Calculated properties

LuCu2 (Fd-3m), keeping the LuIr2 lattice / GGA-PBEsol / density of states within about 0.2 eV of the Fermi level: 0.728 states/eV per atom / Drude plasma energy (mean over directions): 5.282 eV / resistivity times mean free path, ρλ (mean over directions): 8.692 10⁻¹⁶ Ω m²
Ta2Al (I4/mmm) / OFR2 / density of states within about 0.2 eV of the Fermi level: 0.944 states/eV per atom / mean Fermi velocity: 3.033 10⁵ m/s
MnCoPtNi (Pmmm), (001) in-plane biaxial strain of +1.5%, no out-of-plane cell relaxation / MVS / density of states within about 0.2 eV of the Fermi level: 0.936 states/eV per atom / mean Fermi velocity: 3.211 10⁵ m/s / spin polarisation near the Fermi level: -66.99 % / largest spin moment on one atom: 3.719 μB
Nb2S5 (C2/m) / GGA-PBEsol / density of states within about 0.2 eV of the Fermi level: 0.105 states/eV per atom / shear modulus (Hill average): 12.78 GPa / Young's modulus (Hill average): 33.73 GPa / Poisson's ratio (Hill average): 0.320 / longitudinal speed of sound in a polycrystal: 4.139 km/s / transverse speed of sound in a polycrystal: 2.131 km/s
W2CuAl (Pmmm) / HSE06 / density of states within about 0.2 eV of the Fermi level: 0.400 states/eV per atom
Sc2IrSn (P4/mmm) / GGA-PBEsol / density of states within about 0.2 eV of the Fermi level: 0.573 states/eV per atom / shear modulus (Hill average): 41.34 GPa / Young's modulus (Hill average): 109.3 GPa / elastic constant C11: 189.2 GPa / elastic constant C12: 50.51 GPa / elastic constant C13: 77.75 GPa
MgYPtGe2 (I-4m2) / OFR2 / density of states within about 0.2 eV of the Fermi level: 0.205 states/eV per atom
HfNb2N (P4/nmm) / r²SCAN+D3(BJ) / density of states within about 0.2 eV of the Fermi level: 0.756 states/eV per atom